DFT results

orthorhombic hafnium niobium phosphide HfNb2P (Cmcm), at 20 GPa by MACE-MPA-0 (machine-learned potential) => volume 15.9 Å³ per atom
Ge2MgSSe2 (P-3m1) by PET-MAD-S 1.6 (machine-learned potential) => heat of formation -0.57 eV atom⁻¹
tetragonal FeRu4In5 intermetallic (P4/mmm), at 10 GPa by MS-PBEl (remark: doubtful) => volume 15.6 Å³ per atom
orthorhombic SnCl3Br (Pmn21), at 2 GPa by r²SCAN+D3(BJ) => electron band mass 0.64 m0
ScPt2Cd (P4/mmm), at 10 GPa by PBEsol => calculated bandgap energy 0.00 eV
cubic cadmium tin oxide Cd3SnO (Pm-3m) by OFR2 => volume 19.9 Å³ per atom
scheelite lutetium niobate by PBEsol (remark: without LO-TO splitting) => maximum zone-center phonon frequency (no LO-TO splitting) 782 cm⁻¹
trigonal Mo2SSe2Te (P3m1), +1% biaxial strain in the (0001) plane by r²SCAN+rVV10 => length of lattice vector a 3.362 angstrom, unit-cell edge length c 13.12 angstrom, crystal density 6.590 g/cm^3, mean NN distance 2.534 angstrom, d_min(Se–first shell) 2.531 angstrom, distance from selenium to the furthest atom in its first coordination sphere 2.552 angstrom
cubic tin disulfide (SnS2) (Fd-3m) by LDA => electron band mass 0.42 m0
trigonal Ti5Co7 intermetallic (P-3m1) by PBEsol => length of lattice vector a 4.756 angstrom, unit-cell edge length c 7.486 angstrom, crystal density 7.381 g/cm^3, mean NN distance 2.433 angstrom
rhombohedral gold rhodium oxide AuRhO2 (R-3m) by HSE06 => length of lattice vector a 3.095 angstrom, crystal density 10.93 g/cm^3
Sc2Ir3In2 (R3m) by PBEsol+SOC => electronic DOS in a window of about ±0.2 eV centered on the Fermi energy 0.621 states/eV per atom